DFT results

1. Al6Ti (C2/m, #12), neutral aluminum vacancy (next to 12 Al), 56-site supercell, μ_Ti at the Ti-rich limit: PBEsol formation energy E_f 0.76 eV
2. Hg5CdS6 (P1, #1), neutral mercury vacancy (site 3 of 3), 24-atom cell, chemical potentials of the pure elements: MS0 (remark: doubtful: it includes the strain energy of another functional's geometry) formation energy E_f 2.28 eV
3. U2PdS4 (Fdd2), neutral H interstitial, 28-atom cell, from the pure elements: PET-OMat-S+D3(BJ) (machine-learned potential) formation energy E_f 0.35 eV
4. TaVAl (Imma), neutral Ta-on-V antisite, 36-atom cell, from the pure elements: r2SCAN formation energy E_f 0.49 eV
5. HgCd7Se7Te (P3m1, #156), neutral interstitial hydrogen atom, 48-atom cell, chemical potentials of the pure elements: HSE06 (remark: doubtful: it includes the strain energy of another functional's geometry) formation energy E_f 2.19 eV
6. CdS (R3m), neutral H interstitial, 24-atom cell, S-rich: OFR2 (remark: doubtful: it includes the strain energy of another functional's geometry) formation energy E_f 1.92 eV
7. Co3Fe13 (P4/mmm, #123), neutral cobalt vacancy (site 1 of 3), 32-site supercell, μ_Co at the Co-rich limit: PBEsol formation energy E_f 2.38 eV
8. Mg3IrZn8 (P3m1), neutral Zn-on-Mg antisite (next to 1 Ir, 3 Mg and 12 Zn), 36-atom cell, from the pure elements: optPBE-vdW (remark: doubtful: it includes the strain energy of another functional's geometry) formation energy E_f 0.66 eV